First-principles data

Zn2Sb2O7 [C2/m], -1.2% uniaxial strain along [001]; r2SCAN (remark: doubtful: the cell may not be fully relaxed); hole effective mass (harmonic mean over directions): 2.607 mₑ; strain energy Es: 0.187 meV/atom
Ru2AgNiAl4 [P4mm]; TM; ΔHf: -0.5 eV atom⁻¹
Ti2NbMn3 [P4/mmm], -1.5% uniaxial strain along [001]; PET-OMat-S (machine-learned potential); cell volume per atom: 14 Å³ per atom
Ba4ZrTaRu2O12 [R-3m]; MACE-MPA-0 (machine-learned potential); cell volume per atom: 15 Å³ per atom
TiRhCoGa [F-43m]; HSE06 (remark: not the ground state); magnetization M: 0.2 μB/atom
Ag3Hg2In3Se8 [P-4]; SCAN (remark: doubtful: it includes the strain energy of another functional's geometry); ΔHf: -0.4 eV atom⁻¹
KTlCdSnTe4 [I222]; r2SCAN; ΔHf: -0.6 eV atom⁻¹
CoAgCu6 [Pmm2]; PET-OMat-S (machine-learned potential); ΔHf: 0.1 eV atom⁻¹
MoIr3Pt4 [I4/mmm]; r2SCAN; average DOS within approximately ±0.2 eV of the Fermi level: 1.126 states/eV per atom
FeGa3 (iron trigallide) [P4_2/mnm]; r2SCAN; me*: 0.95 mₑ
BaZnIn [C2/m]; PBEsol; ΔHf: -0.3 eV atom⁻¹
Ba3ZnP2O [P4/mmm]; PBEsol; c44: 0.26 GPa
GaBP2 [R3m]; r2SCAN; polycrystalline transverse sound velocity: 4.746 km/s; θD from elastic constants: 621.9 K
Ru2Si [P-62m]; r2SCAN; reflectance R at λ = 589 nm: 64.33 %; n at 589 nm: 2.677; n at 193 nm: 1.793
AuCu2GaTe4 [Pmm2]; HSE06; average DOS within approximately ±0.4 eV of the Fermi level: 0.459 states/eV per atom
Hf4C2AsS [P-6m2]; PBEsol; average DOS within approximately ±0.2 eV of the Fermi level: 0.327 states/eV per atom